First-principles data

compound  symmetry  system  functional  lattice thermal conductivity (a) [W/(m K)]  lattice thermal conductivity (b) [W/(m K)]  lattice thermal conductivity (c) [W/(m K)]
ordered In0.5Al0.5As  R3m  temp. 300 K  r2SCAN+rVV10  27  27  20